At the r²SCAN level, Cl at the Cu/α-Al2O3 coincidence phase boundary, (111) plane of Cu against the O-terminated (0001) plane of α-Al2O3 (interfacial solute density of one atom per 0.72 nm², 13:4 surface cells in coincidence at 13.9°, Al2O3 side strained by -4.2% and -4.2%) (remark: this method missed its lab check; an idealized interface, with no sites tried inside the Al2O3; the host has moments that may be an artifact; the conductor would break within itself first; the fracture surfaces are metastable; the bare oxygen-rich face may have a lower form) shows a change in Griffith work of interfacial separation per solute atom (Rice-Wang, negative if embrittling), solute on the copper fracture surface of -3.38 eV and a change in ideal work of separation per area, solute remaining on the Cu surface of -0.75 J m-2.

According to r2SCAN on HSE06 geometries, a Mn_Mg center in magnesium oxide (MgO) (charge 0, spin 5/2, about Oh symmetry, nucleus: Mn with 6 O at 2.16 Å, part of the defect and with the most spin) has a spin-up minus spin-down electron count in the atom's Voronoi cell of 4.542 electrons.

At the LC-ωPBE-D3(BJ)/SMD//B3LYP-D4 with no outer waters level, the reaction [TiO(H2O)5]²⁺ + C6H6O ⇌ [Ti(C6H5O)(OH)(H2O)4]²⁺ + H2O in aqueous solution (ligand, in any protonation state: phenolate) (remark: not checked against measurements, and ωB97M-V/SMD's mean absolute error on binding constants is 9.3 log units) shows a log10 equilibrium constant (25 °C) of -3.8.

According to HSE06 on r2SCAN geometries, an O atom (bonded to 4 Zn at 1.92 to 2.10 Å) in amorphous oxide of Ga and Zn in the atomic ratio 1:2 (no defects, quench #5) (remark: such values missed their lab check; a learned potential made the glass) has a NQCC C_Q for ¹⁷O of 2.66 MHz.

At the GGA-PBEsol level, N diffusion along the coincidence interface of Cu(111) with bcc Ta(110) (matched at 14:10 surface cells, rotated by 10.2°, Ta strained by 3.1% and -2.7%) (remark: the same calculation in r2SCAN missed its lab check; an idealized interface; the defect probably lies lower away from the interface) shows a segregation energy referenced to the solute's lowest-energy site in bulk Cu (negative values favor segregation) of -4.44 eV.

At the r²SCAN level, diffusion of Hf along the fcc Rh Σ5 (210)[001] symmetric tilt GB (remark: this method missed its lab check) shows an energy difference between substitutional Hf and the most stable state of Hf there of 0.00 eV, a substitutional hafnium–rhodium vacancy pair energy relative to the most stable hafnium state there of 0.34 eV and a ΔE_int for Hf (interstitial or interstitialcy, relative to the most stable Hf state there) of 1.02 eV.

At the B3LYP-D4/C-PCM level, the fourth transition state in the aqueous cleavage of the Si-H bond of SiH(NH2)2-H (a cluster model of hydrogen-rich nitride or polysilazane) by F⁻ (3 further explicit waters, etchant at 1 mol/L, associative path; at this point: Si-N breaks and H transfer) shows a Si–H distance to the leaving group of 3.500 Å and an abs(ν_imag) of 1320 1/cm.

According to HSE, a Cl_i center in rhombohedral bismuth selenide in R-3m (chemical potentials referenced to the elemental phases) (remark: a lower state may be missing; not checked against measurements) has a formation energy (E_F = E_g/2) of 0.73 eV, a thermodynamically stable charge state at E_F = E_VBM + E_g/2 of 1 e and an E_form at the VBM (q = +1) of 0.32 eV.

According to rev-vdW-DF2, the band of the umbrella of CH3 bonded to O (one mode per cell) at the reacting site before the step OMe* → H2C=O* + H* (earlier: OMe is adsorbed alone) on clean (0001) surface of ruthenium (1.0 nm² supercell) (remark: such values missed their lab check in r2SCAN+rVV10) has a ν̃_harm of 1396 1/cm.

At the DD-PBE0 on r2SCAN geometries level, Au interstitial in a-La2O3 (cell average, taking the minimum-energy configuration from each cell) (remark: not checked against measurements; a learned potential made the glass; a charge between them is left out, as it didn't stay on the guest) shows a (+/3+) defect level above the top of the valence band of 1.53 eV.

At the LDA on r2SCAN+rVV10 geometries level, a shorted capacitor of tetragonal (P4mm) PbZr0.5Ti0.5O3 (001) between Rh-ended RhAl(001) electrodes (17 cation planes thick, ending in (Zr,Ti)O2, ordered alloy, CsCl-type RhAl strained to fit the film, abrupt single-domain model) (remark: the same calculation in r2SCAN+rVV10 missed its lab check; the electrode is strained by up to 5.2%; carriers spilled into the film in r2SCAN+rVV10, so barriers and fields reflect a pinned band edge, not the interface; includes any change in the interface's bonding) shows a ΔΦ_B for electrons (P away from electrode − P toward electrode) of 1.29 eV.

According to r2SCAN+rVV10, a free-standing (100) film of 8 cation layers cut from tetragonal (P42/nmc) ZrO2 (indexed on a 3.6 × 3.6 × 5.2 Å cell, with 1 NH3 taken up on each face per 37 Å² cell) (remark: not checked against measurements; it may have no barrier to the lower form; only metastable) has a layer-averaged cation Bader charge (cation layer 1 from the surface, mean of top and bottom) of 2.62 e, a layer-averaged cation Bader charge (cation layer 2 from the surface, mean of top and bottom) of 2.69 e, a layer-averaged cation Bader charge (cation layer 3 from the surface, mean of top and bottom) of 2.68 e and a layer-averaged cation Bader charge (cation layer 4 from the surface, mean of top and bottom) of 2.69 e.

At the HISS level, the (V_Ga–Si_As) defect complex in gallium arsenide (GaAs) (spin magnetic moments of 0 and 1 μB in charge states 0 and -1, respectively) (remark: it has rearranged away from the named sites; the same atoms are lower as another defect; one charge is never the lowest (negative U); such values missed their lab check) shows a Franck–Condon energy E_FC in final charge state -1, from the ground-state geometry of initial charge state 0 of 0.85 eV.

At the GGA-PBEsol level, a single Mn atom adsorbed on the Cu(111) surface at a biaxial tensile strain of 3% (remark: the same calculation in r2SCAN+rVV10 missed its lab check on metal adatoms) shows an adatom adsorption energy E_ads (gas-phase atom as zero, negative if bound) of -2.862 eV.

According to r²SCAN, a Ga atom (neighbours O at 1.84, 1.90, 1.93 and 1.95 Å; H at 1.69 Å; nearest metal Zn at 2.93 Å; 1.69 Å from the defect) at an O vacancy with one H 6.8 Å away (charge +1; as H on metal; the missing O was bonded to 2 In, 1 Ga and 1 Zn; the metals nearest to the vacant site are Zn at 1.9 Å, In at 1.9 Å, Ga at 2.3 Å, In at 2.5 Å and In at 3.4 Å) in amorphous mixed oxide of indium, gallium and zinc in the atomic proportions 3:2:1 (remark: such values missed their lab check; a learned potential made the glass; includes a lasting rearrangement of the glass) has a quadrupole interaction constant C_Q of the ⁷¹Ga nucleus of -12.3 MHz and a η (EFG) of 0.69.

According to r2SCAN on r2SCAN+rVV10 geometries, a surface Hf atom (bonded to 6 O, and to C of the adsorbate; 1.6 Å below the adsorbate-free surface's top heavy atom) beside the adsorbed product of the step O-H* + AlMe3 → O-AlMe2* + CH4 on surface-hydroxylated m-HfO2(-111) (2.3 OH_t and 2.3 OH_br per nm²) (surface concentration Γ = 0.76 nm⁻²) (remark: the product may have lower forms) has a Bader atomic charge q(Hf) in the electronic ground state of 2.64 e and a Bader charge on core-ionised Hf, counting the hole's positive charge of 2.76 e.

At the r2SCAN on HSE06 geometries level, an Ir_Al center in aluminum nitride (AlN) (charge -2, spin 1, about C3v symmetry, nucleus: N with 4 Al at 1.87 to 1.92 Å, 3.44 Å from the atom with the most spin, mean of 6 alike) shows a ¹⁴N quadrupole coupling constant e²qQ/h of -0.16 MHz and a spin-up minus spin-down electron count in the atom's Voronoi cell of 0.011 electrons.

At the HSE level, an Au_Ga center in IGZO (InGaZnO4) in P2/m (Ga and Zn ordered in rows, charge -1, spin 1/2, about Cs symmetry, nucleus: O with 1 Ga at 1.91 Å, 2 Zn at 2.03 Å and 1 Au at 2.14 Å, 2.14 Å from the atom with the most spin) shows a ¹⁷O Fermi contact term of -52.0 MHz, a ¹⁷O anisotropic hfi parameter (A∥ − a)/2 of -19.2 MHz, an e²qQ/h for ¹⁷O of -2.02 MHz, a quadrupole asymmetry parameter of 0.88, a spin-up minus spin-down electron count in the atom's Voronoi cell of 0.113 electrons and a net s-electron spin within the atom's projector augmented-wave sphere of 0.007 electrons.

According to RPBE, diffusion of the Cu vacancy along the coincidence interface of Al-terminated θ-CuAl2(001) with Ta-terminated WC-type TaN(0001) (surface cell ratio 3:15, misorientation 15°, ε1 = 0.1% and ε2 = -3.7% in TaN) (remark: the same calculation in r2SCAN missed its lab check; an idealized interface) has an E_m along [010] of 0.95 eV, an E_m along [-100] of 0.95 eV, a migration barrier along the easiest direction, referenced to bulk of 0.29 eV and a migration barrier in the easiest direction minus the bulk's, plus the segregation energy of -0.23 eV.

According to PBEsol + transition-state theory with r2SCAN vibrations, interstitial Lu in LuSi in Cmcm (remark: the same calculation in r2SCAN missed its lab check on diffusion in compounds; its lowest form is Lu on Si's site plus Si interstitial) has a log10 D_d ∥ c (defect diffusivity in cm²/s, T = 300 °C) of -14.0.

According to RPBE//r2SCAN+rVV10, the reaction O-H* + WCl6 → O-WCl5* + HCl (first ligand exchange) on low-cristobalite SiO2(101) carrying 4.9 single (Q³) SiOH groups per 100 Å² (1.63 nm² surface cell) (remark: not checked against measurements) has an E(pre-reaction complex) − E(surface) − E(gas-phase reactant) of 0.29 eV, a reaction energy from separated reactants to separated products of 0.18 eV, a pre-desorption reaction energy E_rxn (vs. separated reactants) of 0.32 eV and a ΔE_des (gaseous product) of -0.15 eV.

According to r²SCAN, the Mg_Mo + O_i defect complex in molybdenum (Mo) in Im-3m (periodic simulation cell of 108 sites) has a distance between the magnesium and oxygen atoms in the most energetically favorable arrangement found of 1.84 Å.

According to HSE06 on r2SCAN geometries, an O atom (bonded to 1 In, 2 Ga and 1 Zn; 2.51 Å from the defect) at interstitial H (charge -1; as H on metal; nearest metals Ga at 1.6 Å, In at 2.1 Å, Zn at 2.9 Å, Zn at 3.4 Å and Zn at 3.4 Å) in amorphous mixed oxide of indium, gallium and zinc in the atomic proportions 1:2:1 (remark: such values missed their lab check; a learned potential made the glass; usually not the lowest form at this charge; includes a lasting rearrangement of the glass) has a NQCC C_Q for ¹⁷O of -1.64 MHz.

At the B3LYP-D4/C-PCM level, the first transition state in the aqueous cleavage of the Si-O bond of Si(OH)2F-OH by two HF (3 further explicit waters, etchant at 1 mol/L, its parts already together, associative path; at this point: Si-F forms and 4 H transfers) shows a Si–O distance to the leaving group of 1.646 Å, an abs(ν_imag) of 229 1/cm, an interatomic distance r(Si-F) for the developing bond of 2.181 Å and a forming bond–leaving group bond angle of 82 degrees.

At the r²SCAN level, an O atom (bonded to 1 In and 2 Zn; 1.96 Å from the defect) at interstitial H (charge -1; as a hydroxyl; nearest metals Zn at 2.5 Å, In at 2.5 Å, Zn at 2.5 Å, In at 2.9 Å and Zn at 3.1 Å) in amorphous oxide of In and Zn in the atomic ratio 2:1 (remark: not checked against measurements; a learned potential made the glass; it may ionize in a larger cell; metals trap two of the electrons, and in HSE06 such forms are almost never as stable as charge +1; without the cell's charged background, about 0.2 eV higher per unit of positive charge; with the core hole its sign may differ) shows an initial-state ΔBE(O 1s) vs. the O mean in the defect-free film of -0.47 eV and an initial-state contribution to the O 1s binding energy shift, referenced to the same atom with no defect present of 0.28 eV.

According to r²SCAN, a Zn atom (bonded to 4 O; 2.68 Å from the defect) at interstitial H (charge -1; as H on metal; nearest metals In at 1.7 Å, Zn at 2.7 Å, Zn at 2.9 Å, Ga at 3.3 Å and Ga at 3.8 Å) in amorphous In-Ga-Zn oxide (In:Ga:Zn = 2:3:1) (remark: not checked against measurements; a learned potential made the glass; usually not the lowest form at this charge; includes a lasting rearrangement of the glass; without the cell's charged background, about 0.2 eV higher per unit of positive charge; with the core hole its sign may differ) has an initial-state ΔBE(Zn 1s) vs. the Zn mean in the defect-free film of -0.08 eV and an initial-state contribution to the Zn 1s binding energy shift, referenced to the same atom with no defect present of -0.16 eV.

At the r²SCAN level, K migration by the vacancy mechanism in TaC in Fm-3m (on Ta's site, paired with a vacancy of Ta, rich limits set by the pure elements or spontaneous vacancies, ignoring other compounds) (remark: this method missed its lab check; diffusion in real samples may be far faster) shows a diffusion activation energy at the equilibrium vacancy concentration under Ta-rich conditions of 7.98 eV and a diffusion activation energy at the equilibrium vacancy concentration under C-rich conditions of 7.35 eV.

At the LAK on r2SCAN geometries level, a Zn atom (bonded to 4 O; to 5 O without the defect; 2.35 Å from the defect) at an O vacancy with one H 4.3 Å away (charge -1; as H on metal; the missing O was bonded to 2 In and 2 Zn; the metals nearest to the vacant site are In at 1.7 Å, Zn at 1.9 Å, Zn at 2.0 Å, Zn at 2.6 Å and Zn at 3.3 Å) in amorphous mixed oxide of indium, gallium and zinc in the atomic proportions 1:1:2 (remark: such values missed their lab check; a learned potential made the glass; it may ionize in a larger cell; metals trap two of the electrons, and in HSE06 such forms are almost never as stable as charge +1; includes a lasting rearrangement of the glass) shows a ⁶⁷Zn quadrupolar coupling constant C_Q of 31.4 MHz.

At the PBEsol on rescaled r2SCAN geometries level, an additional C atom in a-Ru70Ta30 (in one cell, at the highest saddle of the easiest endless path, with nearby atoms Ru 1.92, Ru 2.03, Ta 2.07, Ta 2.17 Å away, without zero-point energy) (remark: not checked against measurements; for H in metallic glasses such barriers are mostly above the measured ones; a learned potential made the glass) shows a solution energy plus diffusion barrier per atom, from diamond of 1.17 eV and an E_a for diffusion of 1.50 eV.

According to r2SCAN+rVV10, the etch step *Al + *OH + HCl(g) → *Al-Cl + H2O(g) (HCl turning OH into H2O) on Al2O3(0001) (α phase) with a hydroxylated surface of 5.1 terminal and 5.1 bridging OH per square nanometre (1.37 nm² supercell) has a highest occupied level of the slab relative to the vacuum level before reaction of -7.48 eV, a lowest unoccupied level of the slab relative to the vacuum level before reaction of -1.76 eV, a slab HOMO energy vs. vacuum after reaction, with any gas-phase product removed of -7.71 eV and a lowest unoccupied energy level of the slab relative to vacuum after the reaction step and removal of any gaseous product of -1.97 eV.

At the transition-state theory on PBE0-D3(BJ) on r2SCAN+rVV10 geometries level, one Xe atom in amorphous GeSe2 network (remark: not checked against measurements; a learned potential made the glass; uncertain by an order of magnitude or more; a real film may be far more permeable; in some cells what the saddle joins is unconfirmed, or counted from a lower form of the glass, or the top is approximate, as no saddle converged) shows a 5-cell median of log₁₀ permeability at 25 °C in the dilute limit, with permeability in mol·m/(m²·s·Pa) of -32.4, a 5-cell median of log₁₀ permeability at 200 °C in the dilute limit, with permeability in mol·m/(m²·s·Pa) of -25.7 and a 5-cell median of log₁₀ permeability at 400 °C in the dilute limit, with permeability in mol·m/(m²·s·Pa) of -22.2.

At the rev-vdW-DF2 level, an ordered monolayer of the amine C12H27N (R-NH2 → RNH2*, R = dodecyl) on clean GaN(10-10) (areal density 3.04 nm⁻², 1-molecule supercell) (remark: not checked against measurements; protons moved, so the layer isn't quite the equation's product) shows a ΔE_rxn per molecule (vs uncoated surface + gas, negative if favourable) of -2.99 eV and an areal reaction energy ΔE/A (uncoated surface and gas as reference, ΔE < 0 favorable) of -9.1 eV/nm².